First-principles data

When ordered ZnS0.8Te0.2 [I-4m2] is calculated with Stillinger-Weber (force field), the elastic constant C44 is 23.87 GPa, the Poisson's ratio (Hill average) is 0.363, the longitudinal speed of sound in a polycrystal is 5.263 km/s, the transverse speed of sound in a polycrystal is 2.443 km/s and the elastic Debye temperature is 293.8 K.
We ran RPBE on neutral Ge_Si (site 2 of 3) in ordered Ge0.625Si0.375 [P3m1] (32-atom supercell, Ge-rich conditions) (remark: doubtful: it includes the strain energy of another functional's geometry) and found that its formation energy is 0.20 eV.
We ran PET-OMAD-S (machine-learned potential) on the (11-20) surface of BaMg2P2 [P-3m1] (13.2 Å film) and found that its surface energy is 0.79 J/m².
We ran LDA on neutral Va_B (site 2 of 2) in YSc3B8 [P6/mmm] (vs. pure elements, 24 atoms/cell) (remark: doubtful: it includes the strain energy of another functional's geometry) and found that its formation energy is 2.79 eV.